Simulation summary

According to r2SCAN, LiAuB2C2 in P-3m1 (remark: without LO-TO splitting) has a highest Γ-point phonon frequency of 786 cm^-1.